Calculated properties

compound, system, theory, remark, result
gaseous SeH(NiPr2), name: (diisopropylamido)hydridoselenium, G0W0@ωB97X-D3(BJ)//ωB97X-D3(BJ), not checked against measurements, "binding energy of occupied level 17 (counted from the highest, with levels of like energy grouped) 22.1 eV; binding energy of occupied level 18 (counted from the highest, with levels of like energy grouped) 22.2 eV; binding energy of occupied level 19 (counted from the highest, with levels of like energy grouped) 23.7 eV; binding energy of occupied level 20 (counted from the highest, with levels of like energy grouped) 25.1 eV; binding energy of occupied level 21 (counted from the highest, with levels of like energy grouped) 28.0 eV"
gaseous CF3CF=CHF, "name: (Z)-1,2,3,3,3-pentafluoropropene", G0W0@ωB97X-D3(BJ)//ωB97X-D3(BJ), not checked against measurements, "binding energy of occupied level 17 (counted from the highest, with levels of like energy grouped) 39.5 eV"